## Cd2LiNaI6 (space group No. 8)
DFT (PBEsol) results
Voigt–Reuss–Hill shear modulus: 5.00 GPa
E_Hill: 13.39 GPa
νH: 0.340
longitudinal wave speed cL in a polycrystal: 2.119 km s⁻¹
transverse acoustic velocity vT in polycrystalline form: 1.043 km s⁻¹

## Co3Pt6Cu2Ni (space group C2/m)
MACE-MPA-0 (machine-learned potential) results
Voigt–Reuss–Hill shear modulus: 88.07 GPa
E_Hill: 233.1 GPa
ω_max(Γ) of the simulation cell: 225.4 1/cm
ΔE_mix vs. R-3m CoPt2Cu and R-3m CoPt2Ni: 8.195 meV atom⁻¹
νH: 0.323
longitudinal wave speed cL in a polycrystal: 4.688 km s⁻¹

## Ru2O5 (space group C2/m)
PET-OMat-S (machine-learned potential) results
Voigt–Reuss–Hill shear modulus: 49.67 GPa
E_Hill: 130.0 GPa
νH: 0.308
longitudinal wave speed cL in a polycrystal: 5.893 km s⁻¹
transverse acoustic velocity vT in polycrystalline form: 3.102 km s⁻¹
Debye temperature from elastic constants: 439.6 K

## MgGeS2 (space group No. 166)
PET-OMat-S (machine-learned potential) results
Voigt–Reuss–Hill shear modulus: 42.97 GPa
E_Hill: 106.1 GPa
elastic tensor component C11: 120.3 GPa
elastic tensor component C12: 35.63 GPa
elastic tensor component C13: 42.63 GPa
elastic tensor component C33: 116.0 GPa

## VCu3Se3Te (space group No. 160)
PET-OMAD-S+D3(BJ) (machine-learned potential) results
Voigt–Reuss–Hill shear modulus: 22.87 GPa
E_Hill: 58.71 GPa
elastic tensor component C11: 69.59 GPa
elastic tensor component C12: 26.74 GPa
elastic tensor component C13: 34.11 GPa
elastic tensor component C33: 80.86 GPa

## CdHgSSe (space group No. 25)
PET-OMAD-S (machine-learned potential) results
Voigt–Reuss–Hill shear modulus: 14.27 GPa
E_Hill: 39.37 GPa
νH: 0.379
longitudinal wave speed cL in a polycrystal: 3.335 km s⁻¹
transverse acoustic velocity vT in polycrystalline form: 1.471 km s⁻¹
Debye temperature from elastic constants: 165.4 K

## PdCuP (space group No. 216)
MACE-MPA-0 (machine-learned potential) results
Voigt–Reuss–Hill shear modulus: 33.19 GPa
E_Hill: 90.83 GPa
elastic tensor component C11: 158.7 GPa
elastic tensor component C12: 93.04 GPa
elastic tensor component C44: 33.44 GPa
νH: 0.368

## YLa3TeSe3At4 (space group No. 8)
PET-MAD-S 1.6+D3(BJ) (machine-learned potential) results
Voigt–Reuss–Hill shear modulus: 4.25 GPa
E_Hill: 11.87 GPa
ω_max(Γ) of the simulation cell: 186.9 1/cm
νH: 0.398

## InB2P2Sb (space group No. 156)
HSE06 hybrid DFT results
Voigt–Reuss–Hill shear modulus: 67.19 GPa
E_Hill: 164.0 GPa
elastic tensor component C11: 179.2 GPa
elastic tensor component C12: 49.18 GPa
elastic tensor component C13: 44.38 GPa
elastic tensor component C33: 255.5 GPa

## Al6RhRu5 (space group No. 123)
PET-OMat-S (machine-learned potential) results
Voigt–Reuss–Hill shear modulus: 99.18 GPa
E_Hill: 254.2 GPa
elastic tensor component C11: 293.5 GPa
elastic tensor component C12: 142.7 GPa
elastic tensor component C13: 143.8 GPa
elastic tensor component C33: 295.9 GPa

## Ag2Rh (space group No. 139)
PET-OMat-S (machine-learned potential) results
Voigt–Reuss–Hill shear modulus: 41.35 GPa
E_Hill: 111.6 GPa
elastic tensor component C11: 197.8 GPa
elastic tensor component C12: 85.08 GPa
elastic tensor component C13: 100.4 GPa
elastic tensor component C33: 152.5 GPa

## ZnAgCd2Ba (space group No. 107)
SevenNet-l3i5 (machine-learned potential) results
Voigt–Reuss–Hill shear modulus: 10.37 GPa
E_Hill: 28.48 GPa
elastic tensor component C11: 50.56 GPa
elastic tensor component C12: 22.08 GPa
elastic tensor component C13: 37.40 GPa
elastic tensor component C33: 54.34 GPa